{"compound": "interstitial H near the interface of amorphous Al2O3 on bixbyite In2O3(001)", "system": "2.1 Å into the bixbyite In2O3 from interface 1, bonded to 1 O at charge +1, bonded to 1 In at charge -1", "method": "HISS", "remark": "one site in one model; one charge is only metastable; its depth differs with its charge; the same calculation in HSE06 missed its lab check", "position of the +1/0 defect level above the bixbyite In2O3 valence band maximum [eV]": 6.08}